Within PBEsol+U, CoZnTe2 in P-4m2 (+3% biaxial strain in the (001) plane, other dimensions held) is found to have a net moment of 0.00 μB/atom.

Within PBE+D3(BJ), In2SeS in R3m is found to have a lattice constant a of 3.960 Å, a lattice constant c of 24.53 Å, a density of 5.094 g/cm³, a mean distance to the nearest neighbour of 2.598 Å, a shortest distance from In to its first shell of neighbours of 2.555 Å and a longest distance from In to its first shell of neighbours of 2.794 Å.

Within r2SCAN meta-GGA, CdHgSe2 in P3m1 (+1% biaxial strain in the (0001) plane, other dimensions held) is found to have an energy relative to the unstrained cell of 1.805 meV/atom and a mean in-plane stress, positive in tension of 1.108 GPa.

CdSrS2O8 in Amm2 (lattice parameters set to CaCdS2O8 values) was studied in PBEsol+D3(BJ) (remark: doubtful), where its hole mass (harmonic mean over directions) equals 2.748 m_e.